Within r2SCAN+rVV10, a (100)-oriented surface of C₉H₇AgBF₄N₇ (P2₁/m) (terminated by 2 H over 2 H, 2 C (out of C₄N₂), 2 C, 2 C, 3 N, 2 H, C₂N₂ (out of C₄N₂), F and F) is found to have a specific surface energy of 0.22 J/m².